First-principles data

crystal; symmetry; system; theory; remark; relative energy taking the P3m1 atomic ordering with 43% unlike-species pairs as zero [meV atom⁻¹]
trigonal Ta2MoSi2C5; P3m1; P3m1-ordered, unlike-pair fraction 0%; rMS-RPBEl; doubtful: it includes the strain energy of another functional's geometry; -96.75